DFT results

## Cu5S2Cl3 (P3m1)
r2SCAN, from the optical spectrum results
Drude plasma energy ħω_p: 2.35 eV

## Sr₂Hg₂Nb₃O₁₀ (I4/mmm)
r2SCAN+rVV10, from the optical spectrum results
Drude plasma energy ħω_p: 3.16 eV

## K12WO6 (P-3)
r2SCAN, from the optical spectrum results
Drude plasma energy ħω_p: 2.49 eV

## Sr₃Bi₂Br₂ (P4/nmm)
r2SCAN+rVV10, from the optical spectrum results
Drude plasma energy ħω_p: 3.49 eV